CoPt3Sn2Se12 (P2/m); r2SCAN+rVV10; net magnetic moment μ 0.00 μ_B/atom
K2VCl6 (I4/mmm); r2SCAN+U+rVV10; mass per unit volume 2.55 g/cm³; energy relative to competing phases -50 meV atom⁻¹
Na2FeO3 (P-3m1); r2SCAN+U; ΔEf -1.50 eV per atom
K2CoO2 (P2_1/c); a test of r2SCAN's magnetic order (no splitting calculated); average altermagnetic spin splitting (HSE06) 0.000 eV
LiMn2F6 (P2_1/c); DFT-PBE; theoretical Eg 0.00 eV
Cs2TlScF6 (R3); DFT-HSE06; theoretical Eg 6.70 eV
CsMnBr2Cl2 (R-3); DFT-r2SCAN; theoretical smallest valence-to-conduction band separation at the same k-point 1.24 eV
HClO3 (P1); r2SCAN+D4; ΔEf -0.11 eV per atom
NaSbSe2 (Pc); r2SCANh; net magnetic moment μ 0.00 μ_B/atom
Tl2Cd3Te4 (P-3m1); r2SCAN+rVV10; ΔEf -0.41 eV per atom
ZnCo2O3 (Cc); DFT-r2SCAN; mass per unit volume 5.47 g/cm³; energy relative to competing phases 79 meV atom⁻¹; cohesive energy Ec 4.51 eV per atom
KTiCl3 (Pnma); r2SCAN+rVV10; theoretical smallest valence-to-conduction band separation at the same k-point 0.82 eV
magnesium indium telluride (I-4); HSEsol; theoretical Eg 2.02 eV
KNaO (I-4); r2SCANh; ΔEf -1.18 eV per atom
CsAu2N (Fd-3m); r2SCAN+rVV10; net magnetic moment μ 0.00 μ_B/atom
Mn6PtAu2 (Fmmm); DFT-r2SCAN; average volume per atom 15.4 Å³ per atom